Calculated properties

[TPSS] TiSiN2O (Cc), (010) surface, 11.6 Å film: ionization energy = 5.2 eV
[DFT-PBEsol] Si3GeSn2 (Imm2), (100) face, 8.2 Å film, hydrogen-capped: ionization energy = 4.4 eV
[DFT-PBEsol] B1 rubidium chloride, (001) face, 6.5 Å film: ionization energy = 6.0 eV
[DFT-r2SCAN] ordered AlAs0.5P0.5 (Pmc21), (010) face, 20.4 Å film: ionization energy = 5.6 eV
[DFT-PBEsol] yttrium niobate (P2/c), (001) face, 5.3 Å film: ionization energy = 7.3 eV
[HSE06@PBE] Sb2SeTe2 (R3m), atomically thin sheet, 3 layers (remark: doubtful): ionization energy = 5.3 eV
[DFT-PBEsol] SbBN2 (R3m), (11-20) face, 7.2 Å film (remark: doubtful: the cells may differ in a second way, such as a distortion that only some of them made, so their differences needn't come from the stated change): ionization energy = 4.4 eV
[DFT-PBEsol] ordered In0.5Ga0.5N, thin (11-20)-oriented layer, about 8 Å thick (on the ordered crystal's own axes), with Sb for the outermost In: ionization energy = 5.0 eV